crystal; case; theory; remark; result
interstitial H in non-crystalline In-Ga oxide of metal ratio In:Ga = 2:1; 180-atom cell, configuration 2, Fermi energy at the conduction band edge, ½H2 reference; r²SCAN; "a learned potential made the glass; not checked against measurements"; "lowest defect formation energy over all sites, charge state +1 -1.26 eV; most-stable-site formation energy (charge -1, only hydridic H counted at -1) 1.30 eV"
interstitial H in amorphous In-Ga-Zn oxide (In:Ga:Zn = 2:1:3); 162-atom sample no. 6, Fermi level at the conduction band minimum, against ½H2; DD-PBE0; "a learned potential made the glass; not checked against measurements; includes a lasting rearrangement of the glass"; most-stable-site formation energy (charge -1, OH plus two adjacent trapped electrons) 0.25 eV
V_O in amorphous In-Zn-O (In:Zn = 1:1 at. ratio); 162-atom cell, configuration 3, Fermi energy at the conduction band edge, ½O2 reference; DD-PBE0; "a learned potential made the glass; not checked against measurements"; "lowest defect formation energy over all sites, charge state +2 1.85 eV; lowest defect formation energy over all sites, charge state 0 2.61 eV"
an O vacancy in amorphous InGaZnO4; 168-atom sample no. 5, Fermi level at the conduction band minimum, against ½O2; DD-PBE0; "a learned potential made the glass; not checked against measurements"; lowest defect formation energy over all sites, charge state 0 2.81 eV
interstitial H in amorphous In-Ga-Zn oxide (In:Ga:Zn = 5:1:6); 162-atom sample no. 3, Fermi level at the conduction band minimum, against ½H2; HSE; "a learned potential made the glass; not checked against measurements"; "lowest defect formation energy over all sites, charge state +1 -1.41 eV; most-stable-site formation energy (charge -1, only hydridic H counted at -1) 0.84 eV"
missing oxygen atom in amorphous In-Ga-Zn oxide with In, Ga and Zn in the atomic ratio 2:1:1; 171-atom cell, configuration 5, Fermi energy at the conduction band edge, ½O2 reference; DD-PBE0; "a learned potential made the glass; not checked against measurements; corrected for the glass's own relaxation"; lowest defect formation energy over all sites, charge state +2 2.89 eV
an O vacancy in amorphous In-Ga-Zn oxide (In:Ga:Zn = 1:3:2); 168-atom sample no. 1, Fermi level at the conduction band minimum, against ½O2; HISS; "a learned potential made the glass; not checked against measurements; corrected for the glass's own relaxation"; lowest defect formation energy over all sites, charge state +2 3.47 eV
V_O in amorphous In-Zn-O (In:Zn = 2:1 at. ratio); 168-atom cell, configuration 7, Fermi energy at the conduction band edge, ½O2 reference; HSE06 (relaxed in HSE06); "a learned potential made the glass; not checked against measurements"; "lowest defect formation energy over all sites, charge state +2 1.52 eV; lowest defect formation energy over all sites, charge state 0 2.25 eV"
interstitial H in amorphous Ga-Zn oxide (Ga:Zn = 1:5); 150-atom sample no. 1, Fermi level at the conduction band minimum, against ½H2; HSE06 (relaxed in HSE06); "a learned potential made the glass; not checked against measurements; includes a lasting rearrangement of the glass"; most-stable-site formation energy (charge -1, OH plus two adjacent trapped electrons) -0.16 eV
V_O in amorphous Ga-Zn-O (Ga:Zn = 5:1 at. ratio); 174-atom cell, configuration 6, Fermi energy at the conduction band edge, ½O2 reference; r²SCAN; "a learned potential made the glass; not checked against measurements"; "lowest defect formation energy over all sites, charge state +2 3.15 eV; lowest defect formation energy over all sites, charge state 0 2.94 eV"
missing oxygen atom in amorphous In-Ga-Zn oxide with In, Ga and Zn in the atomic ratio 3:1:1; 168-atom cell, configuration 4, Fermi energy at the conduction band edge, ½O2 reference; HSE; "a learned potential made the glass; not checked against measurements"; "lowest defect formation energy over all sites, charge state +2 1.79 eV; lowest defect formation energy over all sites, charge state 0 2.38 eV"
H at an interstitial site in amorphous In-Ga-Zn oxide (In:Ga:Zn = 4:2:3 at. ratio); 168-atom cell, configuration 5, Fermi energy at the conduction band edge, ½H2 reference; DD-PBE0; "a learned potential made the glass; not checked against measurements"; "lowest defect formation energy over all sites, charge state +1 -0.98 eV; most-stable-site formation energy (charge -1, only hydridic H counted at -1) 0.53 eV"
interstitial H in non-crystalline In-Zn oxide of metal ratio In:Zn = 5:1; 174-atom cell, configuration 4, Fermi energy at the conduction band edge, ½H2 reference; HSE; "a learned potential made the glass; not checked against measurements; the trap may ionise in a larger cell; includes a lasting rearrangement of the glass"; most-stable-site formation energy (charge -1, OH plus two adjacent trapped electrons) -0.19 eV
interstitial H in non-crystalline In-Ga oxide of metal ratio In:Ga = 1:5; 180-atom cell, configuration 4, Fermi energy at the conduction band edge, ½H2 reference; r²SCAN; "a learned potential made the glass; not checked against measurements"; "lowest defect formation energy over all sites, charge state +1 -0.72 eV; most-stable-site formation energy (charge -1, only hydridic H counted at -1) 0.17 eV"
oxygen vacancy (V_O) in a-Ga2O3; 180-atom cell, configuration 3, Fermi energy at the conduction band edge, ½O2 reference; DD-PBE0; "a learned potential made the glass; not checked against measurements"; "lowest defect formation energy over all sites, charge state +2 4.59 eV; lowest defect formation energy over all sites, charge state 0 3.05 eV"
interstitial H in non-crystalline In-Zn oxide of metal ratio In:Zn = 1:2; 156-atom cell, configuration 4, Fermi energy at the conduction band edge, ½H2 reference; HISS; "a learned potential made the glass; not checked against measurements; includes a lasting rearrangement of the glass"; most-stable-site formation energy (charge -1, OH plus two adjacent trapped electrons) 0.20 eV
H at an interstitial site in amorphous In-Ga-Zn oxide (In:Ga:Zn = 3:2:1 at. ratio); 174-atom cell, configuration 2, Fermi energy at the conduction band edge, ½H2 reference; HSE06 (relaxed in HSE06); "a learned potential made the glass; not checked against measurements; includes a lasting rearrangement of the glass"; most-stable-site formation energy (charge -1, OH plus two adjacent trapped electrons) -0.46 eV
H at an interstitial site in amorphous In-Ga-Zn oxide (In:Ga:Zn = 1:4:1 at. ratio); 174-atom cell, configuration 8, Fermi energy at the conduction band edge, ½H2 reference; r²SCAN; "a learned potential made the glass; not checked against measurements; includes a lasting rearrangement of the glass"; most-stable-site formation energy (charge -1, OH plus two adjacent trapped electrons) 0.13 eV
H at an interstitial site in amorphous In-Ga-Zn oxide (In:Ga:Zn = 5:1:3 at. ratio); 168-atom cell, configuration 3, Fermi energy at the conduction band edge, ½H2 reference; HSE06 (relaxed in HSE06); "a learned potential made the glass; not checked against measurements"; "lowest defect formation energy over all sites, charge state +1 -1.35 eV; most-stable-site formation energy (charge -1, only hydridic H counted at -1) 1.18 eV"
H at an interstitial site in amorphous In-Ga-Zn oxide (In:Ga:Zn = 2:3:1 at. ratio); 174-atom cell, configuration 1, Fermi energy at the conduction band edge, ½H2 reference; HSE; "a learned potential made the glass; not checked against measurements; includes a lasting rearrangement of the glass"; most-stable-site formation energy (charge -1, OH plus two adjacent trapped electrons) 0.48 eV
interstitial H in amorphous Ga-Zn oxide (Ga:Zn = 1:2); 156-atom sample no. 5, Fermi level at the conduction band minimum, against ½H2; HSE; "a learned potential made the glass; not checked against measurements"; "lowest defect formation energy over all sites, charge state +1 -0.58 eV; most-stable-site formation energy (charge -1, only hydridic H counted at -1) -0.25 eV"
interstitial H in amorphous In2O3; 180-atom sample no. 7, Fermi level at the conduction band minimum, against ½H2; r²SCAN; "a learned potential made the glass; not checked against measurements; corrected for the glass's own relaxation"; lowest defect formation energy over all sites, charge state +1 -1.88 eV
interstitial H in amorphous In-Ga-Zn oxide (In:Ga:Zn = 3:1:2); 168-atom sample no. 7, Fermi level at the conduction band minimum, against ½H2; DD-PBE0; "a learned potential made the glass; not checked against measurements; includes a lasting rearrangement of the glass"; most-stable-site formation energy (charge -1, OH plus two adjacent trapped electrons) -0.35 eV
H at an interstitial site in amorphous In-Ga-Zn oxide (In:Ga:Zn = 2:1:2 at. ratio); 161-atom cell, configuration 1, Fermi energy at the conduction band edge, ½H2 reference; DD-PBE0; "a learned potential made the glass; not checked against measurements; includes a lasting rearrangement of the glass"; most-stable-site formation energy (charge -1, OH plus two adjacent trapped electrons) 0.01 eV